First-principles data

Within HSE06 hybrid DFT, Be on Al's site in wurtzite AlN (P63mc) (charge -1) is found to have an on-site spring constant k<sub>min</sub> of beryllium in the most compliant direction of 9.7 eV/Å², an on-site IFC of Be (intermediate axis) of 9.7 eV/Å² and a Be self-force constant along the stiffest principal axis of 9.9 eV/Å². Within GGA-PBEsol, beryllium substituting for boron in zinc-blende boron arsenide (defect charge of -1) is found to have a diagonal element of the isotropic on-site force-constant matrix of Be of 13.8 eV/Å². Beryllium substituting for indium in ZnInGaO<sub>4</sub> (indium gallium zinc oxide) (R3m, rhombohedral) (ordered supercell, defect charge -1, Be displaced from the lattice site after relaxation) was studied in GGA-PBEsol (remark: its small supercell probably lowers the symmetry), where its on-site spring constant k<sub>min</sub> of beryllium in the most compliant direction equals 5.3 eV/Å², its on-site IFC of Be (intermediate axis) equals 13.8 eV/Å² and its Be self-force constant along the stiffest principal axis equals 13.9 eV/Å². Be on Zn's site in zinc-blende ZnSe (F-43m) (neutral) was studied in HSE06 hybrid DFT (remark: a lower structure may have been missed; this charge state may not be the stable one), where its diagonal element of the isotropic on-site force-constant matrix of Be equals 6.2 eV/Å². Within HSE06 hybrid DFT, beryllium substituting for gallium in GaAs (gallium arsenide) (defect charge of -1) is found to have a diagonal element of the isotropic on-site force-constant matrix of Be of 7.2 eV/Å². Within r2SCAN meta-GGA, beryllium substituting for aluminum in alpha-alumina (defect charge -1, Be relaxes away from the ideal site) is found to have an on-site spring constant k<sub>min</sub> of beryllium in the most compliant direction of 4.9 eV/Å², an on-site IFC of Be (intermediate axis) of 16.4 eV/Å² and a Be self-force constant along the stiffest principal axis of 16.4 eV/Å². Within r2SCAN meta-GGA, beryllium substituting for silicon in zinc-blende GeSi (ordered cell, defect charge -2) is found to have a diagonal element of the isotropic on-site force-constant matrix of Be of 8.8 eV/Å². A substitutional beryllium impurity in Ge (germanium) (defect charge of -2) was studied in HSE06 hybrid DFT (remark: from a small supercell, whose images affect the defect strongly), where its diagonal element of the isotropic on-site force-constant matrix of Be equals 8.9 eV/Å². Beryllium substituting for carbon in 3C-silicon carbide (neutral defect with 2 unpaired electrons) was studied in GGA-PBEsol (remark: from a small supercell, whose images affect the defect strongly), where its on-site spring constant k<sub>min</sub> of beryllium in the most compliant direction equals 12.0 eV/Å², its on-site IFC of Be (intermediate axis) equals 12.3 eV/Å² and its Be self-force constant along the stiffest principal axis equals 19.1 eV/Å².